{"formula": "SrBi2O4", "sg": "C2/m", "case": "Mo on Bi's site", "xc": "the study of a defect in HSE06 (with r²SCAN+rVV10's lattice and size correction)", "donor ionisation energy EC − ED calculated with HSE06 [eV]": 1.24, "depth of the deepest CTL from the closest band edge (HSE06 hybrid functional) [eV]": 1.80}
{"formula": "Al4SbAs3", "sg": "P-43m", "xc": "HSEsol", "calculated minimum direct band gap [eV]": 1.30, "calculated SOC-corrected band gap [eV]": 1.15, "density ρ [g/cm3]": 3.93, "signed distance to the hull of all other phases (positive above) [meV per atom]": 29}
{"formula": "HfTa5C6", "sg": "C2/m, No. 12", "xc": "DFT-PBEsol", "heat of formation [eV/atom]": -0.75}
{"formula": "catangasite (calcium tantalum gallium silicate)", "xc": "DFT-HSE06", "heat of formation [eV/atom]": -2.77}
{"formula": "Zr3SiO8", "sg": "I-42m, No. 121", "case": "Ar_i", "xc": "DFT-r2SCAN", "remark": "with one O atom pushed out of its site, with the framework broken", "binding energy (BE) of one additional Ar atom [eV]": -6.48}
{"formula": "SrAl5", "sg": "P6/mmm, No. 191", "case": "(21-30) surface plane", "xc": "r²SCAN+rVV10", "workfunction [eV]": 3.62}
{"formula": "La2C", "sg": "R-3m, No. 166", "xc": "optB86b-vdW", "volume [Å^3/atom]": 26.9}
{"formula": "lithium calcium aluminium fluoride (LiCAF)", "xc": "PBE0", "calculated electronic band gap [eV]": 10.89, "measured": "band gap = 12.65 eV (Li2ZrF6 type)"}